Computed values

Li2GeO3 in Cmc21, (100) surface, 9.6 Å film; DFT-PBEsol; ionization energy 6.2 eV
KNa in Pm-3m; DFT-PBEsol; volume 52 Å³/atom
Cs2SnGeBr4Cl2 in Pmmm; DFT-HSE06 (remark: doubtful: it includes the strain energy of another functional's geometry); energy of mixing from Cs2SnGeBr6 and Cs2SnGeCl6 in the P4/mmm structure 10.60 meV/atom
bismuth tellurium chloride in P6_3mc, free-standing 2D crystal, 2-layer; DFT (LDA) (remark: doubtful); electron affinity 6.1 eV
YInSc4Al4N10 in P-1; optB88-vdW; hole mass (harmonic mean over directions) 0.422 m_e
CaCdSbI in Pmm2; DFT-PBE; volume 45 Å³/atom
zinc-blende HgSe in F-43m, (110) surface, 8.7 Å film; DFT (LDA); electron affinity 4.8 eV
Hf2Si in I4/mcm, (101) surface, 10.0 Å film; DFT-PBE (remark: doubtful: it includes the strain energy of another functional's geometry); surface energy 2.2 J/m2
Bi3SbTe6 in Cm, sheet, 1 layer; DFT-r2SCAN (remark: doubtful); electron affinity 4.2 eV
NiAsSe(0 0 1) surface in P2_13, film 8.8 angstroms in thickness; DFT-PBE; surface energy 0.4 J/m2
In4GaSbAs4 in Imm2; HSE03 (remark: doubtful: it includes the strain energy of another functional's geometry); energy of mixing from In4GaSb5 and In4GaAs5 in the Imm2 structure 2.169 meV/atom
WTa in Ama2; DFT-r2SCAN; density 17.53 g/cm³; mean distance to the nearest neighbour 2.654 Å; lattice constant a 5.167 Å; lattice constant b 7.305 Å; lattice constant c 7.324 Å; mean distance from Ta to its 12 nearest neighbours 2.931 Å
LiYHfZr in P3m1, neutral Li vacancy defect, 36-atom cell, chemical potentials of the pure elements; DFT-r2SCAN (remark: doubtful: it includes the strain energy of another functional's geometry); defect formation energy 1.0 eV
BaEuTi2O6 in P4/mmm; DFT-PBEsol; density of states within about 0.4 eV of the Fermi level 0.611 states/eV per atom; spin polarisation near the Fermi level 67.90 %; largest spin moment on one atom 6.451 μB
SnBiSbTe4 in P2_1/m, free-standing 2D crystal, 2-layer; rev-vdW-DF2; electron affinity 4.6 eV
aluminium trifluoride in Cmcm, Pb on the Al site (site 1 of 2), 1 out of 6; DFT (LDA); net spin moment of the cell 0.978 μB; largest spin moment on one atom 0.330 μB
CrMnTe2(11-20) surface in R3m, film 4.4 angstroms in thickness; DFT-PBEsol; net moment 2.2 μB/atom
Mg2ZnO3(0 0 1) surface in Immm, film 13.6 angstroms in thickness; PET-OMAD-S (machine-learned potential); surface energy 2.2 J/m2
KCoMnAs2 in I-4m2; DFT-PBEsol (remark: without LO-TO splitting); top optical phonon 311 cm-1
GeSi2N4 in Pm, S on the N site (site 4 of 8), 6.25% S doping; PBE+D3; net spin moment of the cell 1 μB; largest spin moment on one atom 0.377 μB
PtAl, (001)-oriented film, approx. thickness 10 Å, Ga instead of the outermost Al; DFT-PBE; mean distance to the nearest neighbour 2.561 Å; height between the outermost atoms 8.262 Å; distance from a replaced site to the nearest atom of the rest of the film 2.563 Å
PtSeTe(11-20) surface in P3m1, film 5.9 angstroms in thickness; DFT-PBE (remark: doubtful); density of states within about 0.2 eV of the Fermi level 0.390 states/eV per atom
tetragonal tin(II) oxide, free-standing 2D crystal, thickness 1 layer; WC; electron affinity 2.3 eV; vs measured: SnO (P4/nmm): electron affinity 3.8 eV (printed film about 4 nm thick, UPS)
NbW in Pm-3m; DFT-r2SCAN; density of states within about 0.4 eV of the Fermi level 0.647 states/eV per atom; Drude plasma energy (mean over directions) 8.271 eV; resistivity times mean free path, ρλ (mean over directions) 6.834 10⁻¹⁶ Ω m²; energy of mixing from Nb and W in the Im-3m structure -6.422 meV/atom